Calculated properties

compound, symmetry, functional, maximum longitudinal piezoelectric stress coefficient [C/m²], maximum longitudinal piezoelectric strain constant [pC/N], largest shear piezoelectric modulus d [pC/N], magnitude of dh [pC/N], piezoelectric voltage constant g33 maximized over crystal orientation [mV m/N], max. coupling kt² [%]
selenium monosulfide, P1, r2SCAN+rVV10 and r2SCAN, 0.54, 76.2, 142, 13.2, 682, 20.8